r²SCAN predicts that ZrTi2NbGe2 in P4mm, #99 has a near-Fermi-level density of states (DOS, window half-width ≈ 0.2 eV) of 0.739 states/eV per atom, a free-carrier plasma energy averaged over all directions of 3.713 eV, a ħω_p,ab of 4.168 eV, a Drude plasma energy ħω_p along the c axis of 2.575 eV, an orientationally averaged ρλ figure of merit of 12.97 10⁻¹⁶ Ω m² and a basal-plane resistivity scaling figure of merit (ρ0λ) of 10.49 10⁻¹⁶ Ω m².

GGA-PBEsol predicts that Nb2VRh in P4/mmm, #123 ((001) biaxial strain, ε = +1.5%) has a near-Fermi-level density of states (DOS, window half-width ≈ 0.2 eV) of 0.892 states/eV per atom, an average electron speed at the Fermi level of 2.982 10⁵ m/s, an E(ε) − E(0) of 6.721 meV per atom and a mean in-plane stress (negative in compression) of 4.534 GPa.

GGA-PBEsol gives post-perovskite calcium ruthenium trioxide a near-Fermi-level density of states (DOS, window half-width ≈ 0.2 eV) of 0.618 states/eV per atom, a shear modulus (VRH average) of 86.50 GPa, an aggregate Young's modulus Y (VRH) of 223.4 GPa, a Poisson's ratio (Voigt–Reuss–Hill average) of 0.291, an isotropic aggregate VP of 7.151 km s⁻¹ and a transverse elastic wave velocity in the polycrystal of 3.880 km s⁻¹.

GGA-PBEsol predicts that Pd4Ag3 in I4/mmm, #139 has a near-Fermi-level density of states (DOS, window half-width ≈ 0.2 eV) of 0.854 states/eV per atom.

DFT-LDA gives CuAsSe in P-3m1, #164 a near-Fermi-level density of states (DOS, window half-width ≈ 0.2 eV) of 0.303 states/eV per atom.

optB86b-vdW predicts that IrNi in P4/mmm, #123 has a near-Fermi-level density of states (DOS, window half-width ≈ 0.2 eV) of 1.206 states/eV per atom, an average electron speed at the Fermi level of 3.677 10⁵ m/s, a free-carrier plasma energy averaged over all directions of 7.154 eV, a ħω_p,ab of 7.362 eV, a Drude plasma energy ħω_p along the c axis of 6.720 eV and an orientationally averaged ρλ figure of merit of 4.908 10⁻¹⁶ Ω m².

GGA-PBEsol gives Co2SiGe2 in P-3m1, #164 a near-Fermi-level density of states (DOS, window half-width ≈ 0.2 eV) of 0.496 states/eV per atom, a shear modulus (VRH average) of 53.93 GPa, an aggregate Young's modulus Y (VRH) of 146.0 GPa, an elastic tensor component C11 of 224.9 GPa, an elastic tensor component C12 of 138.0 GPa and an elastic tensor component C13 of 130.8 GPa.

r²SCAN predicts that TiNiSi4 in R-3m, #166 has a near-Fermi-level density of states (DOS, window half-width ≈ 0.2 eV) of 0.324 states/eV per atom.

GGA-PBEsol predicts that CaSc2Au3 in P4/mmm (on the lattice of CaY2Au3) has a near-Fermi-level density of states (DOS, window half-width ≈ 0.2 eV) of 0.749 states/eV per atom, a ħω_p,ab of 4.927 eV and a basal-plane resistivity scaling figure of merit (ρ0λ) of 11.24 10⁻¹⁶ Ω m².

AM05 predicts that TiMo2VSi4 in Pmm2 has a near-Fermi-level density of states (DOS, window half-width ≈ 0.2 eV) of 0.567 states/eV per atom.

HISS predicts that Mo2RhPt in Pmmm, #47 has a near-Fermi-level density of states (DOS, window half-width ≈ 0.2 eV) of 0.494 states/eV per atom and an average electron speed at the Fermi level of 5.856 10⁵ m/s.

DFT-LDA predicts that CaCu2C2 in Fddd, #70 (at the lattice parameters of CaRu2C2) has a near-Fermi-level density of states (DOS, window half-width ≈ 0.2 eV) of 0.578 states/eV per atom.

vdW-DF-C09 predicts that AlPN2 in P-4m2, #115 has a near-Fermi-level density of states (DOS, window half-width ≈ 0.2 eV) of 0.240 states/eV per atom and an average electron speed at the Fermi level of 8.202 10⁵ m/s.

PBEsol+SOC gives Zr2CSi in P63/mmc, #194 a near-Fermi-level density of states (DOS, window half-width ≈ 0.2 eV) of 0.368 states/eV per atom.

optB88-vdW gives WAl2 in Cmcm, #63 (external pressure of 6 GPa) a near-Fermi-level density of states (DOS, window half-width ≈ 0.2 eV) of 0.243 states/eV per atom.

GGA-PBEsol predicts that ordered WGe0.5Si1.5 in C2, #5 has a near-Fermi-level density of states (DOS, window half-width ≈ 0.2 eV) of 0.358 states/eV per atom, a shear modulus (VRH average) of 113.4 GPa, an aggregate Young's modulus Y (VRH) of 290.4 GPa, a free-carrier plasma energy averaged over all directions of 3.152 eV, an orientationally averaged ρλ figure of merit of 21.75 10⁻¹⁶ Ω m² and a Poisson's ratio (Voigt–Reuss–Hill average) of 0.280.

HSE predicts that Ca2RhN2 in I4/mmm, #139 has a near-Fermi-level density of states (DOS, window half-width ≈ 0.2 eV) of 0.516 states/eV per atom.

r²SCAN gives Mo2Ru3Ni in P3m1, #156 (+2.25% shear, axes [11-20] and [1-100]) a near-Fermi-level density of states (DOS, window half-width ≈ 0.2 eV) of 1.013 states/eV per atom, an E(ε) − E(0) of 1.815 meV per atom and a shear stress τ of 1.949 GPa.

HSEsol+SOC predicts that Ti2PdNi3Al2 in P-4m2, #115 (+3% shear, axes [001] and [100]) has a near-Fermi-level density of states (DOS, window half-width ≈ 0.2 eV) of 0.503 states/eV per atom, an E(ε) − E(0) of 1.257 meV per atom and a shear stress τ of 1.997 GPa.

r²SCAN+rVV10 predicts that Ca3GaO in Pm-3m (-0.8% biaxial strain in the (001) plane) has a near-Fermi-level density of states (DOS, window half-width ≈ 0.2 eV) of 0.654 states/eV per atom.

r²SCAN+rVV10 predicts that LiMn3S4F2 in P-3m1, #164 (-1% axial strain in the [11-20] direction) has a near-Fermi-level density of states (DOS, window half-width ≈ 0.2 eV) of 0.261 states/eV per atom, a spin polarization near the Fermi level of 91.24 %, a maximum site-projected spin moment of 4.155 Bohr magnetons, an E(ε) − E(0) of 0.409 meV per atom and a uniaxial stress σ (positive in tension) of -0.886 GPa.

r²SCAN gives BaPd2Pt2Ag in Imm2 a near-Fermi-level density of states (DOS, window half-width ≈ 0.2 eV) of 0.512 states/eV per atom.

HSE predicts that copper indium ditelluride (CuInTe2) in R3m, #160 has a near-Fermi-level density of states (DOS, window half-width ≈ 0.2 eV) of 0.025 states/eV per atom.

r²SCAN+SOC gives Sr4AgAs in P2/m, #10 a near-Fermi-level density of states (DOS, window half-width ≈ 0.2 eV) of 0.570 states/eV per atom.